Simulation summary

LDA run on Ge₂Si₃ (Cm, no. 8), aluminum on the silicon site (site 4 of 6), 1 in 18 (remark: doubtful: it includes the strain energy of another functional's geometry) finished: ΔE_sub = 0.63 eV
PET-OMat-S+D3(BJ) (machine-learned potential) run on Ti₂N₂ClBr (R3m, no. 160), selenium on the chlorine site, 1 in 4 finished: ΔE_sub = 2.11 eV
MACE-MPA-0 (machine-learned potential) run on MgZnSe2 (P3m1), Ga substituting for Zn, 1 in 9 finished: ΔE_sub = 0.55 eV
SevenNet-0 (machine-learned potential) run on MgZn₃O₄ (Amm2, no. 38), copper on the zinc site (site 1 of 2), 1 in 12 finished: ΔE_sub = 2.36 eV